r2SCAN+U run on K4NaNp3O8 (space group R-3m) finished: net magnetization = 0.62 μB per atom
r²SCAN run on Ti5Ir (space group Cmmm) finished: calculated VBM–CBM gap = 0.00 eV
r2SCAN+U run on BaCr(BO3)2 (space group P-1) finished: net magnetization = 0.20 μB per atom
r²SCAN run on Sc3PtSi3 (space group C2/m) finished: lightness in the CIE L*a*b* color space = 73, a* = 0.00, b* value = -1, C* = 1
r2SCAN+U run on ZnCr2TiO6 (space group R3) finished: Curie point Tc = 28 K, TMF = 40 K, Weiss temperature = 40 K, magnon bandwidth = 13 meV, spin-wave stiffness coefficient = 15 meV Å², exchange stiffness constant = 0.36 pJ/m
r2SCAN+rVV10 shifted to the HSE06 gap run on NaLiOsBr6 (space group P-31c) finished: calculated absorption onset relative to the band gap = 0.08 eV, direct absorption onset at α = 10 μm⁻¹ = 1.48 eV, optical absorption coefficient for vertical transitions at a wavelength of 589 nm = 2.0 per μm, limiting efficiency of a 0.5-micrometre-thick solar cell based on the direct absorption spectrum = 27.5 %
r2SCAN+U run on NiP2O7 (space group R-3) finished: electron DOS mass mde = 8.4 m_0, effective density of states for electrons at T = 300 K = 6.1e+20 per cm³, energy difference between the first and second conduction bands = 0.00 eV, mh = 3.9 m_0, hole DOS effective mass = 12 m_0, 300 K effective density of valence-band states NV = 1.1e+21 per cm³
r2SCAN+rVV10 shifted to the HSE06 gap run on KAgPaSe3 (space group Cmcm) finished: refractive index na at 589 nm = 2.52, refractive index nb at 589 nm = 2.30, refractive index along the c axis at 589 nm = 2.52